DFT results

Calculations on Cd substituting for Al in PdGa4Al (space group I4/mcm) (25% Cd) with rVV10 (remark: doubtful) yield a density of states within about 0.4 eV of the Fermi level of 0.332 states/eV per atom.
Calculations on Mg2Pd5Au5 (space group C2/m) with EAM (force field) yield a shear modulus (Hill average) of 29.41 GPa, a Young's modulus (Hill average) of 82.59 GPa, a Poisson's ratio (Hill average) of 0.404, a longitudinal speed of sound in a polycrystal of 3.735 km/s, a transverse speed of sound in a polycrystal of 1.497 km/s and an elastic Debye temperature of 198.3 K.